DFT results

Task: estimate the r2SCAN result for YFe2Al (Pmma, No. 51).
Answer: formation energy -0.24 eV atom⁻¹

Q: What does r2SCAN give for NaAmMo2O8 (I-4, No. 82)?
A: The formation energy is -2.50 eV atom⁻¹.

Q: What does r2SCAN give for La2Mg4PdAu (Amm2, No. 38)?
A: The formation energy is -0.55 eV atom⁻¹.

Task: estimate the r2SCAN result for Zr8Rh3Ag (P4/mmm, No. 123).
Answer: formation energy -0.47 eV atom⁻¹

Task: estimate the r2SCAN+U result for K3Sr2NpO6 (C2/m, No. 12).
Answer: formation energy -2.69 eV atom⁻¹

Q: What does r2SCAN give for Ta2Ga3Al3 (P-4m2)?
A: The formation energy is -0.32 eV atom⁻¹.

Q: What does r2SCAN give for Ra2YBiO6 (Fm-3m, No. 225)?
A: The formation energy is -2.62 eV atom⁻¹.

Task: estimate the r2SCAN result for La12Co6Sn (Im-3).
Answer: formation energy -0.11 eV atom⁻¹

Q: What does r2SCAN give for La3Pd2Sn4 (C2/m, No. 12)?
A: The formation energy is -0.90 eV atom⁻¹.

Task: estimate the r2SCAN+rVV10 result for Tl4OsO5 (I4, No. 79).
Answer: formation energy -0.87 eV atom⁻¹

Task: estimate the r2SCAN result for ThNiSi (I41md, No. 109).
Answer: formation energy -0.83 eV atom⁻¹

Q: What does r2SCAN give for Zr4AuAs (P4/mcc, No. 124)?
A: The formation energy is -0.69 eV atom⁻¹.

Q: What does r2SCAN+U give for FeGe2O4 (P4122, No. 91)?
A: The formation energy is -1.44 eV atom⁻¹.

Q: What does r2SCAN give for Ca4Rh9Ga5 (R-3m)?
A: The formation energy is -0.69 eV atom⁻¹.

Task: estimate the r2SCAN result for K4PoO4 (P-1, No. 2).
Answer: formation energy -1.42 eV atom⁻¹

Q: What does r2SCAN give for Ag4Au7Al (P-3m1, No. 164)?
A: The formation energy is -0.08 eV atom⁻¹.

Q: What does r2SCAN give for Ni4CuSb (C2/m, No. 12)?
A: The formation energy is 0.00 eV atom⁻¹.

Q: What does r2SCAN+rVV10 give for Rb2N2Se (C2/c, No. 15)?
A: The formation energy is -0.80 eV atom⁻¹.

Q: What does r2SCAN give for Sr2MgSn8 (P4/mmm, No. 123)?
A: The formation energy is -0.24 eV atom⁻¹.

Task: estimate the r2SCAN result for Zr5Sb3P (P63/mcm).
Answer: formation energy -1.01 eV atom⁻¹

Task: estimate the r2SCAN+U+rVV10 result for Ti3SIBr6 (P3m1, No. 156).
Answer: formation energy -1.36 eV atom⁻¹

Q: What does r2SCAN give for LaYAl2 (Amm2, No. 38)?
A: The formation energy is -0.42 eV atom⁻¹.

Task: estimate the r2SCAN result for YNiRhIn (F-43m, No. 216).
Answer: formation energy -0.54 eV atom⁻¹

Task: estimate the r2SCAN result for Mg8Sn (I4/mmm, No. 139).
Answer: formation energy -0.04 eV atom⁻¹

Q: What does r2SCAN give for Mg2Hf4Zr (Cmmm, No. 65)?
A: The formation energy is 0.08 eV atom⁻¹.

Q: What does r2SCAN give for Mg5Pd2In5 (C2/m, No. 12)?
A: The formation energy is -0.29 eV atom⁻¹.

Task: estimate the r2SCAN+rVV10 result for RbK2LiCl4 (Cmcm).
Answer: formation energy -2.22 eV atom⁻¹

Q: What does r2SCAN give for EuAu2 (Imma)?
A: The formation energy is -0.82 eV atom⁻¹.

Task: estimate the r2SCAN+U result for LiFePtO4 (Imma, No. 74).
Answer: formation energy -1.45 eV atom⁻¹

Task: estimate the r2SCAN+U result for LiGaNpCl6 (P42nm, No. 102).
Answer: formation energy -1.76 eV atom⁻¹

Q: What does r2SCAN+rVV10 give for Sr2IrP (Amm2)?
A: The formation energy is -0.80 eV atom⁻¹.

Task: estimate the r2SCAN result for RbKNpF6 (P-31c, No. 163).
Answer: formation energy -3.58 eV atom⁻¹